Simulation summary

Task: estimate the r2SCAN result for Zn at the Mo Σ3 (112) symmetric tilt GB with [11̄0] tilt axis (bcc) (on a Mo site at a distance of 1.4 Å from the grain boundary plane, 1 solute atom per 0.73 nm² of boundary) (remark: this method missed its lab check).
Answer: impurity segregation energy with respect to the substitutional position in bulk Mo (negative = attractive) -0.20 eV